Simulation summary

amorphous In-Ga-Zn oxide (In:Ga:Zn = 1:4:1), O atom (bonded to 3 Ga; 2.95 Å from the defect) at interstitial H (charge +1; as a hydroxyl; nearest metals Ga at 2.4 Å, Ga at 2.4 Å, Ga at 2.8 Å, Zn at 2.9 Å and Ga at 3.0 Å)
functional: r2SCAN
remark: such values missed their lab check; a learned potential made the glass
¹⁷O quadrupolar coupling constant C_Q: 6.75 MHz
EFG asymmetry parameter η: 0.20

a-InZnO (In:Zn = 1:3), O atom (neighbours Zn at 1.91 Å (which has 4 O), Zn at 2.02 Å (5 O), In at 2.07 Å (3 O); 3.0 Å from the defect) at an O vacancy holding one H (charge -1; as H on metal; the missing O was bonded to 3 In and 1 Zn; nearest metals Zn at 1.8 Å, In at 1.9 Å, Zn at 2.0 Å, In at 2.8 Å and In at 3.7 Å)
functional: LAK on r²SCAN geometries
remark: such values missed their lab check; a learned potential made the glass; it may ionize in a larger cell; metals trap two of the electrons, and in HSE06 such forms are almost never as stable as charge +1; includes a lasting rearrangement of the glass
¹⁷O quadrupolar coupling constant C_Q: 5.37 MHz
EFG asymmetry parameter η: 0.30

a-GaZnO (Ga:Zn = 2:1), O atom (bonded to 2 Ga and 1 Zn; 2.20 Å from the defect) at interstitial H (charge -1; as a hydroxyl; nearest metals Ga at 2.4 Å, Zn at 2.7 Å, Ga at 2.7 Å, Ga at 3.0 Å and Zn at 3.1 Å)
functional: LAK on r²SCAN geometries
remark: such values missed their lab check; a learned potential made the glass; metals trap two of the electrons
¹⁷O quadrupolar coupling constant C_Q: 4.70 MHz

a-InGaZnO (In:Ga:Zn = 2:1:3), O atom (bonded to 1 In and 3 Zn at 1.90 to 2.19 Å), no defects, quench #7
functional: LAK on r²SCAN geometries
remark: such values missed their lab check; a learned potential made the glass
¹⁷O quadrupolar coupling constant C_Q: -2.40 MHz

amorphous In-Ga-Zn oxide (In:Ga:Zn = 3:2:1), O atom (bonded to 1 In, 1 Ga and 1 Zn; 3.07 Å from the defect) at an O vacancy holding one H (charge +1; as H on metal; the missing O was bonded to 1 Ga and 3 Zn; nearest metals Ga at 1.8 Å, Zn at 2.1 Å, Zn at 2.4 Å, Zn at 2.5 Å and In at 3.2 Å)
functional: LAK on r²SCAN geometries
remark: such values missed their lab check; a learned potential made the glass
¹⁷O quadrupolar coupling constant C_Q: 3.32 MHz

a-InGaZnO (In:Ga:Zn = 3:1:1), O atom (bonded to 2 In and 2 Zn; 3.83 Å from the defect) at interstitial H (charge +1; as a hydroxyl; nearest metals In at 2.4 Å, Zn at 2.5 Å, Zn at 2.6 Å, In at 2.6 Å and In at 2.6 Å)
functional: LAK on r²SCAN geometries
remark: such values missed their lab check; a learned potential made the glass
¹⁷O quadrupolar coupling constant C_Q: 2.22 MHz

a-InZnO (In:Zn = 5:1), O atom (bonded to 3 In and 1 Zn; 2.85 Å from the defect) at interstitial H (charge -1; as H on metal; nearest metals In at 1.9 Å, In at 1.9 Å, In at 3.1 Å, In at 3.3 Å and Zn at 3.4 Å)
functional: LAK on r²SCAN geometries
remark: such values missed their lab check; a learned potential made the glass; usually not the lowest form at this charge
¹⁷O quadrupolar coupling constant C_Q: -1.65 MHz

amorphous Ga2O3, O atom (bonded to 3 Ga; 3.05 Å from the defect) at an O vacancy with one H 2.1 Å away (charge -1; as H on metal; the missing O was bonded to 3 Ga; the metals nearest to the vacant site are Ga at 1.4 Å, Ga at 1.6 Å, Ga at 2.2 Å, Ga at 3.2 Å and Ga at 3.6 Å)
functional: LAK on r²SCAN geometries
remark: such values missed their lab check; a learned potential made the glass; metals trap two of the electrons
¹⁷O quadrupolar coupling constant C_Q: 5.28 MHz

amorphous In-Ga oxide (In:Ga = 2:1), O atom (bonded to 2 In and 1 Ga at 1.84 to 2.13 Å), defect-free, quenched sample 8
functional: r²SCAN with semicore states
remark: such values missed their lab check; a learned potential made the glass
¹⁷O quadrupolar coupling constant C_Q: 6.15 MHz

a-InGaZnO (In:Ga:Zn = 1:1:4), O atom (bonded to 2 In and 2 Zn at 2.02 to 2.19 Å), no defects, quench #6
functional: LAK on r²SCAN geometries
remark: such values missed their lab check; a learned potential made the glass; the sign means little, as η is near 1
¹⁷O quadrupolar coupling constant C_Q: -2.61 MHz

a-InGaZnO (In:Ga:Zn = 5:1:6), O atom (bonded to 3 In and 1 Zn; 3.26 Å from the defect) at interstitial H (charge -1; as a hydroxyl; nearest metals Zn at 2.4 Å, Zn at 2.4 Å, Zn at 2.4 Å, Ga at 2.6 Å and In at 2.7 Å)
functional: HSE06 on r²SCAN geometries
remark: such values missed their lab check; a learned potential made the glass; it may ionize in a larger cell; metals trap two of the electrons, and in HSE06 such forms are almost never as stable as charge +1; includes a lasting rearrangement of the glass
¹⁷O quadrupolar coupling constant C_Q: 3.38 MHz

amorphous In-Ga-Zn oxide (In:Ga:Zn = 1:3:2), O atom (neighbours Zn at 1.84 Å (which has 4 O), Ga at 1.96 Å (4 O), In at 2.11 Å (5 O), Zn at 2.16 Å (5 O); 2.35 Å from the defect) at interstitial H (charge -1; as H on metal; nearest metals Ga at 1.8 Å, In at 2.1 Å, Ga at 2.5 Å, Zn at 2.6 Å and Ga at 2.6 Å)
functional: LAK on r²SCAN geometries
remark: such values missed their lab check; a learned potential made the glass; usually not the lowest form at this charge
¹⁷O quadrupolar coupling constant C_Q: 2.43 MHz
EFG asymmetry parameter η: 0.57

amorphous In-Ga-Zn oxide (In:Ga:Zn = 2:3:1), O atom (bonded to 3 Ga at 1.84 to 1.97 Å), defect-free, quenched sample 4
functional: LAK on r²SCAN geometries
remark: such values missed their lab check; a learned potential made the glass
¹⁷O quadrupolar coupling constant C_Q: 4.96 MHz

a-GaZnO (Ga:Zn = 1:2), O atom (neighbours Zn at 1.89 Å (which has 4 O), Zn at 1.91 Å (4 O), Zn at 2.00 Å (3 O), Zn at 2.04 Å (4 O); 3.69 Å from the defect) at an O vacancy holding one H (charge -1; as H on metal; the missing O was bonded to 1 Ga and 3 Zn; nearest metals Ga at 1.8 Å, Zn at 2.1 Å, Zn at 2.2 Å, Zn at 2.8 Å and Zn at 3.2 Å)
functional: HSE06 on r²SCAN geometries
remark: such values missed their lab check; a learned potential made the glass; metals trap two of the electrons, and in HSE06 such forms are almost never as stable as charge +1; the sign means little, as η is near 1
¹⁷O quadrupolar coupling constant C_Q: -2.11 MHz
EFG asymmetry parameter η: 1

a-GaZnO (Ga:Zn = 5:1), O atom (bonded to 3 Ga at 1.85 to 2.02 Å), no defects, quench #7
functional: r²SCAN with semicore states
remark: such values missed their lab check; a learned potential made the glass
¹⁷O quadrupolar coupling constant C_Q: 6.64 MHz

a-GaZnO (Ga:Zn = 1:5), O atom (bonded to 4 Zn; 3.82 Å from the defect) at interstitial H (charge -1; as a hydroxyl; nearest metals Zn at 2.2 Å, Zn at 2.4 Å, Zn at 2.4 Å, Zn at 2.4 Å and Zn at 2.8 Å)
functional: r2SCAN
remark: such values missed their lab check; a learned potential made the glass; it may ionize in a larger cell; metals trap two of the electrons, and in HSE06 such forms are almost never as stable as charge +1; includes a lasting rearrangement of the glass; the sign means little, as η is near 1
¹⁷O quadrupolar coupling constant C_Q: 1.82 MHz
EFG asymmetry parameter η: 0.94